Q: What does r2SCAN give for In on the Hf site (site 2 of 2) in a sheet of Hf3Ti2Se10 (1-in-6 replacement)?
A: The work function is 6.01 eV.

Task: estimate the vdW-DF-cx result for the (11-20) surface of Co2NiCu3 (P3m1) (3.7 Å film).
Answer: work function 4.37 eV

Q: What does PBEsol give for a slab cut parallel to the (001) plane of La5RuTe4 (approximately 10 Å thick, indexed in the ordered unit cell, with Ti on the outermost Ru sites)?
A: The work function is 3.22 eV.

Task: estimate the WC result for the (100) La5AuSn2 surface (Pbam, #55) (film 12.1 angstroms in thickness).
Answer: work function 1.59 eV

Q: What does r2SCAN+D3(BJ)-ATM give for the (110) surface of Zr2RuZn (P4/mmm) (4.6 Å film)?
A: The work function is 3.91 eV.

Q: What does PBEsol give for the (100) La4RuIr surface (Cmmm, #65) (film 4.7 angstroms in thickness)?
A: The work function is 2.86 eV.

Q: What does PBEsol give for the (110) ScZr3Cu4 surface (P4/mmm, #123) (film 11.3 angstroms in thickness)?
A: The work function is 3.72 eV.

Task: estimate the optPBE-vdW result for the (100) surface of Rh2AgGa2 (P4/mbm) (7.1 Å film).
Answer: work function 4.70 eV

Q: What does rVV10 give for the (10-10) ZrCoZn surface (P-62m, #189) (film 17.6 angstroms in thickness)?
A: The work function is 4.01 eV.

Q: What does PBEsol give for a slab cut parallel to the (100) plane of AgCu7 (thickness t ≈ 7 Å) (remark: doubtful)?
A: The work function is 4.59 eV.

Task: estimate the MS-PBEl result for the (11-20) RuRh2 surface (P-3m1, #164) (film 4.0 angstroms in thickness).
Answer: work function 4.18 eV

Task: estimate the HISS result for the (110) V2MoAu surface (P4/mmm, #123) (film 11.0 angstroms in thickness).
Answer: work function 4.51 eV

Task: estimate the PBEsol result for the (100) surface of TaNiGe (Pnma) (6.2 Å film).
Answer: work function 4.85 eV

Task: estimate the r2SCAN result for the (100) GdCuGa3 surface (I4mm, #107) (film 8.2 angstroms in thickness).
Answer: work function 4.18 eV

Task: estimate the r2SCAN result for the (001) surface of LaPd2Au (Pmma) (13.7 Å film).
Answer: work function 3.84 eV

Task: estimate the r2SCAN result for the (100) Fe2Co3Ni4 surface (C2/m, #12) (film 10.0 angstroms in thickness).
Answer: work function 4.30 eV

Task: estimate the WC result for the (100) BaCuCrAs2 surface (I-4m2, #119) (film 8.1 angstroms in thickness).
Answer: work function 3.50 eV

Q: What does PBEsol give for the (100) BaPtIn3 surface (I4mm, #107) (film 4.8 angstroms in thickness)?
A: The work function is 3.28 eV.

Task: estimate the HSEsol result for the (110) Co2Ni3 surface (I4/mmm, #139) (film 5.2 angstroms in thickness) (remark: doubtful: the run may have ended in a false, metastable or unconverged electronic or spin state).
Answer: work function 4.50 eV

Q: What does r2SCAN give for the (10-10) TaCrN surface (P31m, #157) (film 4.4 angstroms in thickness)?
A: The work function is 3.85 eV.

Task: estimate the r2SCAN result for a slab cut parallel to the (010) plane of WPt3Ni (approximately 14 Å thick, indexed in the ordered unit cell, with Ir on the outermost Pt sites).
Answer: work function 5.01 eV

Q: What does HSE06 give for the (010) surface of Ag2SbF8 (C2/m) (7.7 Å film) (remark: doubtful)?
A: The work function is 7.92 eV.

Task: estimate the r2SCAN result for the (10-11) Ti2Cr2C3 surface (R-3m, #166) (film 5.1 angstroms in thickness) (remark: doubtful).
Answer: work function 4.44 eV

Q: What does LDA give for the (110) TaOsSb surface (F-43m, #216) (film 8.7 angstroms in thickness)?
A: The work function is 4.61 eV.